rhombohedral B2 N1 P1(11-20) surface (R3m), 5.8 Å film by r²SCAN -> surface energy -0.47 J/m²